Simulation summary

compound & space group & system & observed & method & remark & surface energy [J/m2] \\
\hline
Al2B3P5 & Cm, monoclinic & (010) surface plane, 5.1-Å-thick slab & - & DFT-LDA & doubtful: it includes the strain energy of another functional's geometry & 1.31 \\
NaSbTe2 & P3m1 & (11-20) surface, 13.0 Å film & - & DFT (PBEsol) & doubtful: the cells may differ in a second way, such as a distortion that only some of them made, so their differences needn't come from the stated change & 0.09 \\
VPdNi & Imm2, orthorhombic & (110) surface plane, 8.6-Å-thick slab & - & DFT (PBEsol) & doubtful: it includes the strain energy of another functional's geometry & 2.49 \\
CdSnSb2 & R3m, rhombohedral & (11-20) surface plane, 7.1-Å-thick slab & - & DFT (PBE) & - & 0.34 \\
SnGeSSe & R3m, rhombohedral & (11-20) surface plane, 8.0-Å-thick slab & - & PET-OMat-S (machine-learned potential) & - & 0.16 \\
CsCl-type ScAg & - & (110) surface plane, 9.6-Å-thick slab & - & DFT (PBE) & doubtful: it includes the strain energy of another functional's geometry & 1.12 \\
PdNiGeSi & Pmn21 & (010) surface, 11.5 Å film & - & MACE-MPA-0 (machine-learned potential) & - & 1.23 \\
Mg2SnO4 & Pbam & (100) surface, 10.4 Å film & - & PBEsol+D3 & doubtful: it includes the strain energy of another functional's geometry & 1.96 \\
Ti2SiGe3 & C2, monoclinic & (100) surface plane, 8.7-Å-thick slab & - & MACE-MPA-0 (machine-learned potential) & - & 1.40 \\
Ga2In3As5 & R3m, rhombohedral & (11-20) surface plane, 6.3-Å-thick slab & - & DFT-LDA & doubtful: it includes the strain energy of another functional's geometry & 0.71 \\
Ni3Sn2 & Pnma, orthorhombic & (001) surface plane, 8.2-Å-thick slab & - & r2SCAN meta-GGA & - & 1.26 \\
ScInN2 & P4/mmm, tetragonal & (110) surface plane, 4.6-Å-thick slab & - & DFT (PBEsol) & - & 1.03 \\
InTe & I4/mcm & (101) surface, 5.4 Å film & - & DFT (PBEsol) & - & 0.21 \\
ScVSi2 & Pmn2_1, orthorhombic & (100) surface plane, 7.2-Å-thick slab & - & rSCAN & doubtful: it includes the strain energy of another functional's geometry & 1.79 \\
scheelite-type HfGeO4 & - & (001) surface plane, 10.4-Å-thick slab & - & SevenNet-0 (machine-learned potential) & - & 0.92 \\
Co & Fm-3m, cubic & (001) surface plane, 8.7-Å-thick slab & Co (Fm-3m): mean surface energy 2.282 J/m² (high temperature, near melting point) & MEAM (force field) & - & 2.11 \\
L10 NiFe & P4/mmm & (110) surface, 7.0 Å film & - & PET-OMat-S (machine-learned potential) & - & 2.49 \\
HgZnSe2 & P3m1, trigonal & (11-20) surface plane, 6.2-Å-thick slab & - & DFT (PBE) & doubtful: it includes the strain energy of another functional's geometry & 0.14 \\
Li2ClF & P4/mmm, tetragonal & (110) surface plane, 7.1-Å-thick slab & - & r2SCAN+D3(BJ) & - & 0.08 \\
θ-Al2O3 & C2/m, monoclinic & (100) surface plane, 17.2-Å-thick slab & Al2O3 (phase not stated): mean surface energy 0.905 J/m² (face) & MACE-MPA-0 (machine-learned potential) & - & 0.63 \\
rutile-type IrO2 & - & (100) surface plane, 6.8-Å-thick slab & - & DFT (PBE) & - & 1.89 \\
δ′-Ti2N & I4_1/amd, tetragonal & (110) surface plane, 4.4-Å-thick slab & - & PET-MAD-S 1.6 (machine-learned potential) & - & 3.02 \\
marcasite-type OsSb2 & - & (100) surface plane, 8.9-Å-thick slab & - & r2SCAN meta-GGA & - & 1.99 \\
InGaAlN3 & Cm & (010) surface, 14.7 Å film & - & DFT-LDA & doubtful: it includes the strain energy of another functional's geometry & 1.95 \\